Calculated properties

At the GLLB-SC level, smithsonite (ZnCO3) (R-3c) shows a hole effective mass mh* harmonically averaged over directions of 1.791 m₀.
At the HSEsol level, GeSi2O6 (C222) (uniaxial strain ε = +1.5% along [010]) shows a theoretical band gap of 6.11 eV.
According to LAK, NaLaHf2O6 (Amm2) has an electron effective mass of 0.98 m₀.
At the MS2 level, ordered InP0.5Sb0.5 (P3m1) shows a density of states within about 0.2 eV of the Fermi energy of 0.029 states/eV per atom.
At the HSE06@PBE level, a 2D sheet of Sb8Se6Te5S (remark: doubtful) shows an E_vac − E_VBM of 4.69 eV.
At the DFT (PBE) level, HfWS5 (I4mm) shows a density of states within about 0.2 eV of the Fermi energy of 0.482 states/eV per atom.
According to SevenNet-l3i5 (machine-learned potential), Hg2Cd4Se5Te (P3m1) (remark: without LO-TO splitting) has a maximum zone-center phonon frequency (no LO-TO splitting) of 171 cm⁻¹.
According to DFT (PBE), NaCl-type hafnium monocarbide has a volumetric mass density of 12.61 g/cm^3, a mean NN distance of 2.324 Å, a lattice parameter a of 4.647 Å and a mean bond length between the C site and its 6 nearest neighbours of 2.324 Å. In the lab, it shows a density of 12.67 g/cm³ (rock salt, theoretical density) and a = 4.64 Å.